[r2SCAN] am-InGaZnO4, Ga atom (bonded to 5 O; 3.02 Å from the defect) at interstitial H (charge +1; as a hydroxyl; nearest metals In at 2.6 Å, In at 2.7 Å, Ga at 3.0 Å, Ga at 3.0 Å and Zn at 3.4 Å) (remark: such values missed their lab check; a learned potential made the glass): C_Q(⁷¹Ga) = 13.2 MHz, η (EFG) = 0.71